Calculated properties

the reaction Ir(EtCp)(chd)* → Ir(cyclo[CH2CHCHCHCHCH])(EtCp)* + H* on Ir(211) precovered with 7.7 CO per nm², 1.82 nm² cell, chd: 1,3-cyclohexadiene by optB88-vdW//rev-vdW-DF2 (remark: the same calculation in rev-vdW-DF2 missed its lab check on clean surfaces' barriers; the clean surface's value is doubtful) -> energy of the transition state less that on the clean surface, both relative to the gas 2.96 eV
c-boron nitride, C replacing B adjacent to a vacancy on the N sublattice, charge +1, C3v symmetry, atom: the defect's C, with 3 N as neighbours by RPBE at r2SCAN's lattice -> single-atom (Einstein) wavenumber (stiffest axis, with all other atoms held) 910 cm-1
monoclinic hafnium oxide (P2_1/c), Ti replacing Hf adjacent to an interstitial N atom, charge -1, on the O site with 3 Hf at 2.04 to 2.14 Å, atom: N with 1 O at 1.46 Å, 1 Ti at 1.98 Å and 2 Hf at 2.17 to 2.22 Å, part of the defect by r²SCAN -> Bader charge of N (ground state) -0.85 e
amorphous oxide of In and Ga in the atomic ratio 1:5, metal atom (of those within 4 Å) whose 1s level changes most at interstitial H (charge +1) by r2SCAN ΔSCF (remark: not checked against measurements; a learned potential made the glass; without the cell's charged background, about 0.2 eV higher per unit of positive charge; some sites include a lasting rearrangement of the glass) -> core-level In 3d binding-energy shift (relative to its element's mean in the defect-free film, lowest of 8 sites where that is In) -0.37 eV, core-level In 3d binding-energy shift (relative to its element's mean in the defect-free film, highest of 8 sites where that is In) 0.34 eV, core-level In 3d binding-energy shift (relative to its element's mean in the defect-free film, mean over the 3 sites where it's bonded to 5 O) 0.02 eV, core-level In 3d binding-energy shift (relative to its element's mean in the defect-free film, mean over the 5 sites where it's bonded to 6 O) -0.10 eV
single Mo atom adsorbed on a pseudomorphic Ti bilayer on Ta(110) by r2SCAN+rVV10 (remark: not checked against measurements; the added element's arrangement is assumed) -> hopping diffusion barrier in the easiest direction 0.149 eV
Zr substituting for Ni at the Σ5 (210)[001] symmetric tilt grain boundary in CsCl-type NiAl, 0.37 nm² of GB area per Zr atom, stretched perpendicular to the GB plane at 0 K, in-plane lattice parameters fixed, bicrystal of 88 sites, 5.7 Å minimum width, GBs 14 Å apart, strain measured from the undoped bicrystal length, tension taken as positive by r²SCAN (remark: a rearranged structure's, as it has already given way in part) -> normal stress (at 12% strain) 8.7 GPa, normal stress (at 15% strain) 12.4 GPa, normal stress (at 16.5% strain) 13.9 GPa, normal stress (at 17.25% strain) 14.5 GPa, normal stress (at 24% strain) 9.7 GPa, normal stress (at 27% strain) 10.0 GPa
Si (silicon), substitutional Zn adjacent to an interstitial Cr atom, charge 0, spin 2, about Cs symmetry, nucleus: Si with 3 Si at 2.34 to 2.38 Å, 1 Zn at 2.43 Å and 1 Cr at 2.70 Å, 2.7 Å from the atom with the most spin by HSE06 -> net spin on the atom (in its Voronoi cell) 0.053 electrons, net s spin on the atom (in its PAW sphere) 0.001 electrons, net p spin on the atom (in its PAW sphere) 0.010 electrons, net d spin on the atom (in its PAW sphere) 0.003 electrons
Cu2O (Pn-3m), Pb on Cu's site by HSE06 (remark: spin-orbit coupling matters here, and is left out) -> transition level above valence band (+1/0) 1.35 eV, transition level below conduction band (+1/0) 0.68 eV
beta-gallium oxide (C2/m), Cd replacing Ga, charge 0, spin 1/2, on the Ga site with 6 O at a mean 2.00 Å, about C1 symmetry, nucleus: Ga with 6 O at 1.94 to 2.03 Å, 2.02 Å from the atom with the most spin by PBEsol on HSE06 geometries -> quadrupole coupling eQVzz/h of ⁶⁹Ga 7.84 MHz, net spin on the atom (in its Voronoi cell) -0.002 electrons
sandwich of non-crystalline Al2O3 between TiN(001) slabs (oxygen content raised by 5.2 atoms per nm²), O atom (bonded to 4 Al at 1.84 to 2.18 Å; 2.9 Å from the defect's centre; 5.0 Å into the amorphous Al2O3 from the electrode's outer plane) at an O vacancy (2.1 Å into the amorphous Al2O3 from the electrode's outer plane) in a stack by PBEsol ΔSCF on r2SCAN geometries (remark: atoms' shifts narrowly missed their lab check; one small model of the interface; the stack has a lower, rebuilt form; the oxide's binding energies are probably too high) -> core-level O 1s binding energy (from the Fermi level, calibrated to one measured line) 532.52 eV
amorphous In-Ga-Zn-O (In:Ga:Zn = 4:1:1), In atom (bonded to 6 O; 2.35 Å from the defect) at interstitial H (charge +1; as a hydroxyl; nearest metals In at 2.4 Å, In at 2.6 Å, In at 2.7 Å, Ga at 2.8 Å and Ga at 2.8 Å) by HSE06 on r2SCAN geometries (remark: such values missed their lab check, which had only other elements; a learned potential made the glass; includes a lasting rearrangement of the glass) -> quadrupole coupling C_Q of ¹¹⁵In -216 MHz
amorphous In-Ga oxide (In:Ga = 3:1), In atom (bonded to 6 O at 2.09 to 2.36 Å), defect-free, quenched sample 6 by HSE06 on r2SCAN geometries (remark: such values missed their lab check, which had only other elements; a learned potential made the glass) -> quadrupole coupling C_Q of ¹¹⁵In 179 MHz
an O vacancy near the interface of orthorhombic Hf0.5Zr0.5O2(100) on amorphous Al2O3, 1.3 Å into the amorphous Al2O3 from interface 1, at a site bonded to 3 Al, Fermi level at the VBM of orthorhombic Hf0.5Zr0.5O2, against O2 molecules by HISS (remark: one site in one model; not checked against measurements) -> formation energy (charge +1) 2.90 eV, formation energy (charge 0) 6.92 eV
monoclinic (P21/c) HfO2 with Al on 12.5% of the cation sites and Mo on 6.25% of the cation sites, stress-free, one quasi-random Hf26Al4Mo2O64 cell by HSE06 on r2SCAN+rVV10 geometries (remark: not checked against measurements) -> energy relative to the polar Pca21 phase -78.7 meV per formula unit
amorphous oxide of Ga and Zn in the atomic ratio 1:1, O atom (bonded to 2 Ga and 1 Zn; 2.93 Å from the defect) at an O vacancy holding two H (charge +2; as one H on metal and a hydroxyl; the missing O was bonded to 2 Ga and 1 Zn; nearest metals Ga at 1.9 Å, Ga at 1.9 Å, Ga at 3.5 Å, Zn at 3.8 Å and Ga at 3.8 Å) by r²SCAN (remark: not checked against measurements; a learned potential made the glass; includes a lasting rearrangement of the glass; without the cell's charged background, about 0.2 eV higher per unit of positive charge; with the core hole its sign may differ) -> initial-state O 1s binding-energy shift (relative to its element's mean in the defect-free film) 0.38 eV, initial-state O 1s binding-energy shift (relative to the same atom without the defect) 0.19 eV
an O vacancy near the interface of amorphous ZrO2 on amorphous SiO2, 0.3 Å into the amorphous SiO2 from interface 2, at a site bonded to 1 Si + 2 Zr, Fermi level at the VBM of amorphous ZrO2, against O2 molecules by HSE06 (remark: one site in one model; not checked against measurements) -> formation energy (charge +1) 2.60 eV, formation energy (charge 0) 5.72 eV
gaseous Nb(iPr)Cl4, name: tetrachloro(isopropyl)niobium by binary-encounter-Bethe (BEB) theory on Hartree-Fock orbitals with an ωB97M-V threshold (remark: not checked against measurements) -> peak total electron-impact ionization cross section 23.4 Å², electron energy at the peak of the ionization cross section 74 eV
substitutional Be on the W site in amorphous W4N, mean across local environments, one per site by PBEsol on r2SCAN geometries (remark: not checked against measurements; a learned potential made the glass) -> substitution energy (against bulk Be and bulk W) 0.11 eV
Al7BN8 (Cm), Co replacing B, atomically ordered alloy by DD-RSH-CAM (remark: less sure for a partly filled d or f shell; a charge may not be stable; this method missed its lab check) -> transition level above valence band (+2/+1) 0.23 eV, transition level below conduction band (+2/+1) 5.67 eV, transition level above valence band (+1/0) 0.31 eV, transition level below conduction band (+1/0) 5.59 eV
free sheet of graphene, one impact of a neutral 50 eV Ar atom, incident along the normal, on a line that passes 0.76 Å from C at the top and 0.86 Å from C at the top, slab at 0 K, depths below the host's highest atom, negative above it by r2SCAN molecular dynamics (remark: one trajectory, not a mean) -> distance from the projectile to its nearest atom (at 29.4 fs) 1.94 Å, distance from the projectile to its nearest atom (at 43.2 fs) 2.28 Å, distance from the projectile to its nearest atom (at 73.1 fs) 2.44 Å, distance from the projectile to its nearest atom (at 101.5 fs) 1.70 Å, distance from the projectile to its nearest atom (at 133.1 fs) 3.12 Å, distance from the projectile to its nearest atom (at 153.3 fs) 3.75 Å
ZnO (zinc oxide), Pb replacing Zn, charge +1, spin 1/2, about C3v symmetry, nucleus: Zn with 4 O at 1.96 to 2.02 Å, 5.19 Å from the atom with the most spin by r2SCAN on HSE06 geometries (remark: the isotropic part lacks core polarization) -> isotropic ⁶⁷Zn hyperfine coupling a 0.86 MHz, axial ⁶⁷Zn hyperfine coupling b (A∥ = a + 2b) 0.23 MHz
SiC (silicon carbide) (P6_3mc), mode I cleavage on (10-10), 6H polytype, a cut that shares one atomic plane's atoms between the two sides, with Si and C outermost on both sides by r²SCAN (remark: this cut was chosen for its relaxed work, and a flat one may break fewer bonds) -> traction (at a rigid opening of 0.15 Å) 33.9 GPa, traction (at a rigid opening of 0.3 Å) 50.3 GPa, traction (at a rigid opening of 0.45 Å) 56.4 GPa, traction (at a rigid opening of 0.54 Å) 57.2 GPa, traction (at a rigid opening of 0.6 Å) 57.0 GPa, traction (at a rigid opening of 0.8 Å) 53.4 GPa
Ti4 cluster adsorbed on the bare (100) surface of distorted cubic TaN, lowest-lying isomer found, unreacted with the support by PBEsol (remark: the same calculation in r2SCAN+rVV10 missed its lab check; the intact adatom is only metastable; rests on an intact structure that is metastable against reacting with the surface; a soft, vacancy-free slab, unlike the real crystal) -> binding energy per atom against isolated adatoms (positive if bound) 1.12 eV, energy to detach one atom as an isolated adatom 2.14 eV
amorphous In-Ga-Zn oxide (In:Ga:Zn = 5:1:6), O atom (bonded to 2 In and 2 Zn; 2.52 Å from the defect) at an O vacancy holding one H (charge -1; as H on metal; the missing O was bonded to 2 In and 2 Zn; nearest metals Zn at 1.8 Å, In at 1.9 Å, In at 1.9 Å, Zn at 2.5 Å and Zn at 3.1 Å) by r²SCAN (remark: not checked against measurements; a learned potential made the glass; the structure isn't a minimum in HSE06; metals trap two of the electrons, and in HSE06 such forms are almost never as stable as charge +1; without the cell's charged background, about 0.2 eV higher per unit of positive charge; with the core hole its sign may differ) -> initial-state O 1s binding-energy shift (relative to its element's mean in the defect-free film) 0.72 eV, initial-state O 1s binding-energy shift (relative to the same atom without the defect) 0.03 eV